First-principles data

At the GGA-PBEsol level, MgLa2SiO6 (C2/m) shows a volume per atom of 10.9 A^3/atom. According to GW (G₀W₀@r2SCAN), CaCd2ZnSe4 (#160) has a theoretical bandgap of 1.94 eV. At the r²SCAN level, CaMg2VO4 (#65) (remark: not the ground state) shows a formation enthalpy of -2.74 eV atom⁻¹. At the PET-OMat-S (machine-learned potential) level, BaPtTe (#187) shows a volume per atom of 29.9 A^3/atom. At the r²SCAN level, MgTe (F-43m) (+2% uniaxial strain along [001]) shows an ε(0) of 7.3. Experimentally, unstrained MgTe (β, wurtzite, P63mc) has a static permittivity of 6.1. At the GGA-PBEsol level, CaCdMgSi2 (#119) shows a B_0 of 61 GPa. At the LDA level, ordered Sn0.5Ge0.5S0.75Se0.25 (#8) (under biaxial strain of +2% in the (001) plane) shows a strain-induced change in total energy of 4.636 meV per atom and a mean in-plane stress (negative in compression) of 1.684 GPa. At the r²SCAN level, Sn3As2Se6 (P-3) shows a volume per atom of 28.5 A^3/atom. At the PBE0-1/3 level, SnMgTe2 (P3m1) (remark: doubtful) shows a theoretical bandgap of 0.96 eV. At the GGA-PBEsol level, Pb3P4 (#215) (remark: without LO-TO splitting) shows a highest optical phonon frequency at Γ of 262 cm^-1. According to r2SCAN0, BaCu2O4 (#88) has a theoretical direct band gap of 3.187 eV. At the HSE level, ScAlTa2O8 (Cmmm) shows a theoretical bandgap of 4.01 eV. According to HSE, BaLaTe2 (#166) (under biaxial strain of +1% in the (0001) plane) has a theoretical bandgap of 0.00 eV. At the LDA level, Ta4ZrNbW2Co4 (#38) ((001) biaxial strain, ε_∥ = +1.5%, ε_⊥ = 0) shows a N(E) within ~0.4 eV of E_F of 0.998 states/eV per atom. According to HISS+SOC, ordered Cd0.4Hg0.4Zn0.2S (#160) has a theoretical direct band gap of 1.604 eV. At the r²SCAN level, SiO2 (P21/c) (+0.75% biaxial strain in the (100) plane) shows a longest O–X distance (X = first-shell neighbor) of 1.614 Å and a perpendicular strain ε_⊥ along the (100) normal of -1.216 %. According to AM05, SrPdRuGe2 (#119) has a formation enthalpy of -0.60 eV atom⁻¹. According to HSE, HfAgSn (#186) has a theoretical bandgap of 0.00 eV. According to OFR2, ordered In0.4Ga0.6Sb (#160) (remark: doubtful: it includes the strain energy of another functional's geometry) has a formation enthalpy of -0.16 eV atom⁻¹. According to LDA, MgPbS2 (#186) has a second-order elastic constant C13 of 34.66 GPa, a second-order elastic constant C33 of 109.2 GPa, a second-order elastic constant C44 of 8.87 GPa, a Voigt-Reuss-Hill Poisson ratio ν_VRH of 0.383, a speed of sound (longitudinal, polycrystalline) of 3.722 km s⁻¹ and an isotropic aggregate V_S of 1.623 km s⁻¹. According to HSE, NaBO2 (#36) (under uniaxial strain of -1.5% in the [010] direction) (remark: without LO-TO splitting) has a highest optical phonon frequency at Γ of 1487 cm^-1. At the SevenNet-0 (machine-learned potential) level, Pb2IrO3 (#71) shows a lowest Γ-point phonon frequency excluding acoustic modes (imaginary reported as negative) of -68.32 cm^-1. At the r²SCAN level, La2InSi2 (#71) shows a resistivity ρ at 300 K of 47.6 μΩ-cm. At the r2SCAN+rVV10 level, NiWTe (#156) shows a volume per atom of 16.9 A^3/atom.